We ran r²SCAN on Ga3NP2 (space group Imm2) (remark: without LO-TO splitting) and found that its highest Γ-point phonon frequency is 589 cm⁻¹.